With DFT-r2SCAN, we obtain for PtTi$_5$ (C2/m) a N(E) within ~0.2 eV of E$_F$ of 1.330 states/eV per atom, a Hill-averaged shear modulus G$_H$ of 57.74 GPa, a Young's modulus E in the Hill approximation of 152.1 GPa, a Poisson's ratio (Voigt–Reuss–Hill average) of 0.317, an aggregate compressional wave velocity V$_P$ of 5.416 km/s and a S-wave velocity of the polycrystalline material of 2.805 km/s.
Calculations on Ga$_2$Co$_2$Se$_5$ (P$\bar{3}$m1) (lattice fixed to that of Mn$_2$Ga$_2$Se$_5$) with DFT (LDA) yield a N(E) within ~0.2 eV of E$_F$ of 0.468 states/eV per atom and a largest single-site spin moment (m$_{max}$) of 0.329 μB.
With WC, we obtain for MoTaC$_2$ (P$\bar{6}$m2) a N(E) within ~0.2 eV of E$_F$ of 0.515 states/eV per atom and a mean Fermi velocity ⟨v$_F$⟩ of 3.604 10⁵ m/s.
Calculations on MoTiTa$_2$Si$_4$ (Pmm2) with DFT (LDA) yield a N(E) within ~0.2 eV of E$_F$ of 0.422 states/eV per atom.
With DFT-r2SCAN, we obtain for AlCo$_2$Si$_2$ (P$\bar{3}$m1) (+3.38% [1$\bar{1}$00]/[11$\bar{2}$0] shear strain) a N(E) within ~0.2 eV of E$_F$ of 0.285 states/eV per atom, an elastic strain energy of 5.302 meV/atom and a σ$_{shear}$ of 4.181 GPa.
Calculations on MnFe3Co3Pt (Pmm2) (+2.4% biaxial strain in the (010) plane, other dimensions held) with DFT-PBEsol yield a N(E) within ~0.2 eV of E$_F$ of 0.880 states/eV per atom, a spin polarization ratio near the Fermi energy of -18.28 %, a largest single-site spin moment (m$_{max}$) of 2.814 μB, an elastic strain energy of 18.80 meV/atom and an average in-plane normal stress (+ tensile, − compressive) of 10.23 GPa.
With DFT (LDA), we obtain for PbGeSi (P$\bar{3}$m1) (remark: doubtful) a N(E) within ~0.2 eV of E$_F$ of 0.510 states/eV per atom.
With DFT-r2SCAN, we obtain for In4Co (Ibam) (on the lattice of Mg4Co) (remark: doubtful) a N(E) within ~0.2 eV of E$_F$ of 0.418 states/eV per atom, a spin polarization ratio near the Fermi energy of 0.13 % and a largest single-site spin moment (m$_{max}$) of 1.352 μB.